When trigonal HgMg2S3 (No. 156) is calculated with HSE06 hybrid DFT, the formation energy is -1.09 eV/atom.

When monoclinic Sc4BiSe3 (No. 13) is calculated with DFT (PBEsol), the formation energy is -1.41 eV/atom.

We ran DFT (PBEsol) on tetragonal ZrVCu2Si4 (No. 99) and found that its formation energy is -0.49 eV/atom.

We ran SevenNet-l3i5+D3(BJ) (machine-learned potential) on cubic NaSrHfNbO6 (No. 216) and found that its formation energy is -2.95 eV/atom.

When hexagonal VCrGaC (No. 186) is calculated with r²SCAN+rVV10, the formation energy is -0.32 eV/atom.

When tetragonal SnGe2Si13 (No. 111) is calculated with r2SCAN meta-GGA, the formation energy is 0.04 eV/atom.

When orthorhombic GaAlPAs (No. 25) is calculated with RPA@r²SCAN, the formation energy is -0.59 eV/atom.

When orthorhombic In2AsPS6 (No. 59) is calculated with DFT (PBEsol), the formation energy is -0.15 eV/atom.

When tetragonal Fe2Co4AlSi (No. 129) is calculated with SevenNet-l3i5 (machine-learned potential), the formation energy is -0.41 eV/atom.

We ran r2SCAN meta-GGA on orthorhombic InAl3N2P2 (No. 35) and found that its formation energy is -0.68 eV/atom.

When tetragonal Na2BaSiSe4 (No. 121) is calculated with PET-OMat-S (machine-learned potential), the formation energy is -1.17 eV/atom.

We ran r2SCAN meta-GGA on monoclinic PtCoGa (No. 12) (remark: doubtful: it includes the strain energy of another functional's geometry) and found that its formation energy is -0.36 eV/atom.

We ran optB88-vdW on hexagonal SrAuCu4 (No. 187) (remark: doubtful: it includes the strain energy of another functional's geometry) and found that its formation energy is -0.23 eV/atom.

When tetragonal CrRu2Ni9 (No. 123) is calculated with SevenNet-l3i5 (machine-learned potential), the formation energy is 0.03 eV/atom.

When Sc2CdS4 thiospinel is calculated with DFT (PBEsol), the formation energy is -1.59 eV/atom.

When monoclinic Ca4Ir2Rh2AlGa (No. 5) is calculated with r2SCAN meta-GGA (remark: doubtful: it includes the strain energy of another functional's geometry), the formation energy is -0.66 eV/atom.

When orthorhombic CaPdAgSn2 (No. 22) (F222 order) is calculated with r2SCAN meta-GGA, the formation energy is -0.47 eV/atom.

We ran r²SCAN+rVV10 on rhombohedral HfInS2 (No. 166) and found that its formation energy is -1.36 eV/atom.

We ran PET-OMat-S (machine-learned potential) on trigonal CsRbZn2SbP (No. 164) and found that its formation energy is -0.34 eV/atom.

We ran DFT-LDA on rhombohedral Sc4Ag2AuAl (No. 166) and found that its formation energy is -0.51 eV/atom.

We ran mBEEF on ZrNi2 (Fd-3m) and found that its formation energy is -0.43 eV/atom.

When rhombohedral MgCd4SeTe4 (No. 160) is calculated with DFT (PBEsol), the formation energy is -0.49 eV/atom.

We ran optB88-vdW on orthorhombic Hf3Ge4 (No. 63) (remark: doubtful: it includes the strain energy of another functional's geometry) and found that its formation energy is -0.43 eV/atom.

When trigonal Ta4V6SnSi (No. 164) is calculated with DFT-LDA (remark: doubtful: it includes the strain energy of another functional's geometry), the formation energy is -0.19 eV/atom.